Calculations on an atomically thin sheet of TaNbPdS6 with DFT (PBEsol) yield an average DOS within approximately ±0.4 eV of the Fermi level of 0.159 states/eV per atom and a mixing energy relative to isostructural Ta2PdS6 and Nb2PdS6 sheets of -0.097 meV atom⁻¹. Calculations on trigonal Cd2SSe (P3m1) with AM05 yield a V/N of 27.1 Å^3/atom.